Simulation summary

C16H13NO2 (P-1) by r²SCAN+rVV10 shifted to the HSE06 gap -> zero-frequency electronic refractive index 1.79, optical permittivity ε<sub>opt</sub> 3.21, refractive index n (λ = 589 nm) 1.84, optical anisotropy Δn in the long-wavelength limit 0.300, birefringence at 589 nm 0.335, V-number 23
Pb<sub>4</sub>GeS<sub>5</sub> (I4, No. 79) by r²SCAN shifted to the HSE06 gap+SOC -> zero-frequency electronic refractive index 4.22, optical permittivity ε<sub>opt</sub> 17.8, refractive index n (λ = 589 nm) 4.45, optical anisotropy Δn in the long-wavelength limit 0.311, birefringence at 589 nm 0.311, photon energy at which the direct absorption coefficient reaches 1 μm⁻¹ 0.58 eV
UY<sub>3</sub>Tl<sub>4</sub>S<sub>8</sub> (R-3m, No. 166) by r²SCAN+rVV10 shifted to the HSE06 gap -> zero-frequency electronic refractive index 2.72, optical permittivity ε<sub>opt</sub> 7.42, refractive index n (λ = 589 nm) 2.46, optical anisotropy Δn in the long-wavelength limit 0.062, birefringence at 589 nm 0.191, photon energy at which the direct absorption coefficient reaches 1 μm⁻¹ 1.27 eV
UNiBaS<sub>3</sub> (Cmcm, No. 63) by r²SCAN shifted to the HSE06 gap -> zero-frequency electronic refractive index 3.13, optical permittivity ε<sub>opt</sub> 9.79, refractive index n (λ = 589 nm) 3.27, optical anisotropy Δn in the long-wavelength limit 0.478, birefringence at 589 nm 0.419, photon energy at which the direct absorption coefficient reaches 1 μm⁻¹ 1.07 eV
YHoK<sub>2</sub>Se<sub>4</sub> (P2/m, No. 10) by r²SCAN+rVV10 shifted to the HSE06 gap -> zero-frequency electronic refractive index 2.27, optical permittivity ε<sub>opt</sub> 5.16, refractive index n (λ = 589 nm) 2.41, optical anisotropy Δn in the long-wavelength limit 0.118, birefringence at 589 nm 0.162, photon energy at which the direct absorption coefficient reaches 1 μm⁻¹ 3.56 eV
SmSI (R-3m, No. 166) by r²SCAN+rVV10 shifted to the HSE06 gap -> zero-frequency electronic refractive index 2.25, optical permittivity ε<sub>opt</sub> 5.07, refractive index n (λ = 589 nm) 2.36, optical anisotropy Δn in the long-wavelength limit 0.051, birefringence at 589 nm 0.063, V-number 16
USr<sub>2</sub>F<sub>8</sub> (C2/m, No. 12) by r²SCAN+U shifted to the HSE06 gap -> zero-frequency electronic refractive index 1.58, optical permittivity ε<sub>opt</sub> 2.49, refractive index n (λ = 589 nm) 1.59, optical anisotropy Δn in the long-wavelength limit 0.015, birefringence at 589 nm 0.015, V-number 79
CaRb2Se4U (#10) by r²SCAN+rVV10 shifted to the HSE06 gap -> zero-frequency electronic refractive index 2.12, optical permittivity ε<sub>opt</sub> 4.49, refractive index n (λ = 589 nm) 2.22, optical anisotropy Δn in the long-wavelength limit 0.133, birefringence at 589 nm 0.194, photon energy at which the direct absorption coefficient reaches 1 μm⁻¹ 2.79 eV
NpPr<sub>3</sub>Rb<sub>4</sub>S<sub>8</sub> (R-3m, No. 166) by r²SCAN+rVV10 shifted to the HSE06 gap -> zero-frequency electronic refractive index 2.19, optical permittivity ε<sub>opt</sub> 4.78, refractive index n (λ = 589 nm) 2.40, optical anisotropy Δn in the long-wavelength limit 0.184, birefringence at 589 nm 0.366, photon energy at which the direct absorption coefficient reaches 1 μm⁻¹ 1.90 eV
CuLiRb<sub>2</sub>H<sub>4</sub> (Fddd, No. 70) by r²SCAN shifted to the HSE06 gap -> zero-frequency electronic refractive index 1.80, optical permittivity ε<sub>opt</sub> 3.25, refractive index n (λ = 589 nm) 1.89, optical anisotropy Δn in the long-wavelength limit 0.076, birefringence at 589 nm 0.111, V-number 12
Np<sub>3</sub>URb<sub>3</sub>S<sub>8</sub> (R-3m, No. 166) by r²SCAN+rVV10 shifted to the HSE06 gap -> zero-frequency electronic refractive index 2.41, optical permittivity ε<sub>opt</sub> 5.80, refractive index n (λ = 589 nm) 2.41, optical anisotropy Δn in the long-wavelength limit 0.506, birefringence at 589 nm 0.423, photon energy at which the direct absorption coefficient reaches 1 μm⁻¹ 1.35 eV
HfF<sub>4</sub> (C2/c, No. 15) by r²SCAN shifted to the HSE06 gap -> zero-frequency electronic refractive index 1.58, optical permittivity ε<sub>opt</sub> 2.49, refractive index n (λ = 589 nm) 1.59, optical anisotropy Δn in the long-wavelength limit 0.041, birefringence at 589 nm 0.043, V-number 91 [experimental value: size of the birefringence 0.04 (at 589 nm)]